Simulation summary

| compound | system | functional | remark | result |
|---|---|---|---|---|
| amorphous oxide with a metal composition of In:Ga:Zn = 1:3:2 | O atom (bonded to 2 Ga and 1 Zn at 1.84 to 1.95 Å), defect-free, quenched sample 1 | LAK on r²SCAN geometries | such values missed their lab check; a learned potential made the glass | C_Q(¹⁷O) -2.57 MHz |
| amorphous InGaZnO4 with a low mass density of 4.75 g cm⁻³ | O atom (bonded to 2 In and 2 Ga at 1.88 to 2.27 Å), defect-free, quenched sample 3 | r2SCAN | such values missed their lab check; a learned potential made the glass | C_Q(¹⁷O) 2.54 MHz; electric field gradient asymmetry parameter 0.64 |
| amorphous In-Ga-Zn oxide (In:Ga:Zn = 1:1:2) | O atom (bonded to 1 Ga and 2 Zn at 1.80 to 1.96 Å), defect-free, quenched sample 2 | HSE06 on r²SCAN geometries | such values missed their lab check; a learned potential made the glass; the sign means little, as η is near 1 | C_Q(¹⁷O) 4.61 MHz |
| amorphous oxide with a metal composition of In:Ga:Zn = 2:3:1 | O atom (bonded to 3 In and 1 Zn at 2.00 to 2.36 Å), defect-free, quenched sample 1 | r2SCAN | such values missed their lab check; a learned potential made the glass | C_Q(¹⁷O) -1.97 MHz; electric field gradient asymmetry parameter 0.69 |
| amorphous oxide with a metal composition of In:Ga:Zn = 3:1:2 | O atom (bonded to 1 Ga and 3 Zn; 3.64 Å from the defect) at an O vacancy (charge 0; the missing O was bonded to 2 In and 1 Ga; nearest metals Ga at 1.5 Å, In at 1.8 Å, In at 2.5 Å, Ga at 3.4 Å and Zn at 3.5 Å) | r2SCAN | such values missed their lab check; a learned potential made the glass | C_Q(¹⁷O) 0.91 MHz; electric field gradient asymmetry parameter 0.44 |